Computed values

crystal  system  method  remark  result
gas-phase reaction SnH2Me2 → SnHMe2 + H  -  ωB97M(2)//PBE0-D3(BJ)  -  DH_298 (bond dissociation enthalpy) 321.8 kJ mol⁻¹
the gas-phase reaction Hf(MeCp)(OH)3 → Hf(MeCp)(OH)2 + OH  -  ωB97M-V//PBE0-D3(BJ)  not checked against measurements  DH_298 (bond dissociation enthalpy) 517.8 kJ mol⁻¹; G(products) − G(reactants) at 298 K and 1 bar 471 kJ mol⁻¹; G(products) − G(reactants) at 500 K and 1 bar 440 kJ mol⁻¹; G(products) − G(reactants) at 700 K and 1 bar 410 kJ mol⁻¹
gas-phase reaction In(OAc)3 → In(OAc)2 + OAc  -  ωB97M(2)//PBE0-D3(BJ)  not checked against measurements  DH_298 (bond dissociation enthalpy) 410.8 kJ mol⁻¹
gas-phase reaction Ge(Me-amd)2 → Ge(Me-amd) + Me-amd  Me-amd: N,N'-dimethylacetamidinato  ωB97M(2)//PBE0-D3(BJ)  not checked against measurements  DH_298 (bond dissociation enthalpy) 305.8 kJ mol⁻¹
gas-phase reaction NiI2 → NiI + I  -  PBE0-D3(BJ)  spin-orbit coupling is treated only roughly  DH_298 (bond dissociation enthalpy) 240.3 kJ mol⁻¹; entropy of reaction at 298 K and 1 bar 123 J/(mol K)
the gas-phase reaction SnMe2F2 → SnMe2F + F  -  ωB97M-V//PBE0-D3(BJ)  -  DH_298 (bond dissociation enthalpy) 506.4 kJ mol⁻¹; G(products) − G(reactants) at 298 K and 1 bar 464 kJ mol⁻¹; G(products) − G(reactants) at 500 K and 1 bar 434 kJ mol⁻¹; G(products) − G(reactants) at 700 K and 1 bar 404 kJ mol⁻¹
gas-phase reaction SbMe2(vinyl) → SbMe2 + vinyl  -  PBE0-D3(BJ)  not checked against measurements  DH_298 (bond dissociation enthalpy) 274.8 kJ mol⁻¹; entropy of reaction at 298 K and 1 bar 173 J/(mol K)
gas-phase reaction Zn(OH) → Zn + OH  -  ωB97M-V//PBE0-D3(BJ)  not checked against measurements  DH_298 (bond dissociation enthalpy) 175.0 kJ mol⁻¹; G(products) − G(reactants) at 298 K and 1 bar 147 kJ mol⁻¹; G(products) − G(reactants) at 500 K and 1 bar 128 kJ mol⁻¹; G(products) − G(reactants) at 700 K and 1 bar 109 kJ mol⁻¹